Simulation summary

LDA predicts that Hg7SeSTe5 (Cm) has a shortest Te–X distance (X in the first shell) of 2.762 Å and a first-shell Te bond distance (max.) of 2.803 Å.